Calculated properties

1. SiC(100) [F-43m] grown on NaMgAs(001): r2SCAN+rVV10 work of separation 1.35 J/m², shortest distance across 2.40 Å, interface dipole 4.28 eV
2. BaTiO3/SrZr0.25Sn0.75O3 interface grown on BaTiO3(001): a dielectric-dependent hybrid + spin-orbit coupling (remark: this method failed a lab check: barrier for electrons) electron barrier from the first layer into the second 1.397 eV
3. GaSb/In0.0625Al0.25Ga0.6875Sb on GaSb(001): HSE06 + spin-orbit coupling electron barrier from the first layer into the second 0.168 eV, hole barrier from the first layer into the second 0.087 eV, calculated first layer's gap 0.589 eV, calculated second layer's gap 0.844 eV
4. Nb2O5(100) grown on GeSb2Te4(0001): r2SCAN+rVV10 work of separation 0.30 J/m², shortest distance across 3.12 Å, interface dipole 0.29 eV
5. Pm-3m MgPd(110) on R-3m GaGeTe(0001): r2SCAN+rVV10 shortest distance across 2.69 Å, interface dipole 0.14 eV
6. InAlAs2(110) with a VIr3 overlayer: r2SCAN with HSE06 band edges (remark: this method failed its lab check) electron barrier 0.64 eV, hole barrier 0.72 eV
7. Pd2Si(11-21) grown on Ag2F(01-11): r2SCAN+rVV10 work of separation 1.80 J/m², shortest distance across 1.71 Å, contact potential 0.33 eV
8. TaRh3 on ZnO(000-1): DFT (r2SCAN) interface energy 1.41 J/m²
9. LuPd(111) grown on CdAs2(100): r2SCAN+rVV10 (remark: this method failed a lab check: work of separation) work of separation 2.13 J/m²
10. a-HfO2/crystalline Ti3Nb interface: r2SCAN with HSE06 band edges (remark: a learned potential made the glass; doubtful) hole barrier 4.269 eV
11. R-3m RbSmS2(0001) on Pnma TaVO5(010): r2SCAN+rVV10 with HSE06 band edges (remark: 4f levels left out) valence offset (film less substrate) 3.17 eV, conduction offset (film less substrate) 2.77 eV
12. B-for-Ge/Si substitution at the Ti5Si3(0001)/Si0.5Ge0.5(111) heterointerface, 1.88 x 10^14 cm^-2: DFT (r2SCAN) (remark: another sort of site lies lower; the contact is strongly strained; an idealized interface; this method failed its lab check) energy relative to the main interface site (in place of Si, in the second atomic layer of Ti5Si3) 0.00 eV, energy relative to the main interface site (as an interstitial, in the interior of Ti5Si3) -1.02 eV, energy relative to the main interface site (in place of Si, in the interior of Ti5Si3) 2.19 eV
13. I41/amd HfSiO4(101) on P-3m1 HfS2(0001): r2SCAN+rVV10 with HSE06 band edges valence offset (film less substrate) 0.04 eV, conduction offset (film less substrate) 5.48 eV
14. CdTe(110) grown on AgI(110): r2SCAN+rVV10 work of separation 0.55 J/m², shortest distance across 2.71 Å, interface dipole -0.42 eV
15. Mo0.25W0.75S2 on WSeS: r2SCAN+rVV10 with HSE06 band edges (remark: this method failed a lab check: barrier for holes) hole barrier from the lower sheet into the upper 0.048 eV
16. P-6m2 WN(10-10) on P63mc InN(10-10): r2SCAN+rVV10 with HSE06 band edges (remark: this method failed a lab check: a barrier's change between two metals on one substrate) electron barrier -0.95 eV, hole barrier 1.64 eV